Simulation summary

1. Ca2CuO2Cl2(100) surface (space group #139), film 3.8 angstroms in thickness: AM05 work function 5.28 eV